Simulation summary

Formula	Symmetry	Theory	Remark	Formation energy per atom [eV per atom]
Pd₂CuAl	Cmmm, no. 65	RPA@r2SCAN	-	-0.63
Al₅As₄Sb	Imm2, no. 44	PBEsol+D3(BJ)	doubtful: it includes the strain energy of another functional's geometry	-0.28